Calculated properties

When an O atom (bonded to 2 In and 2 Zn; 3.95 Å from the defect) at interstitial H (charge -1; as a hydroxyl; nearest metals Ga at 2.4 Å, In at 2.5 Å, In at 2.8 Å, In at 3.2 Å and Zn at 3.3 Å) in amorphous InGaZnO$_{4}$ generated with a cooling rate of 3 K/ps is calculated with r²SCAN (remark: not checked against measurements; a learned potential made the glass; it may ionize in a larger cell; metals trap two of the electrons, and in HSE06 such forms are almost never as stable as charge +1; includes a lasting rearrangement of the glass; without the cell's charged background, about 0.2 eV higher per unit of positive charge; with the core hole its sign may differ), the initial-state ΔBE(O 1s) vs. the O mean in the defect-free film is 0.40 eV and the initial-state O 1s core-level shift (CLS) from the same atom's binding energy in the pristine structure is 0.03 eV. When Ge on Si's site next to P on Si's site in α-quartz SiO2 (space group P3221) (charge +1, atom: Ge with 4 O at 1.72 to 1.80 Å, part of the defect) is calculated with PBEsol ΔSCF on r2SCAN geometries (remark: such values missed their lab check), the Ge 2p core-level binding energy shift relative to substitutional Ge on the Si site in charge state 0 is 1.25 eV.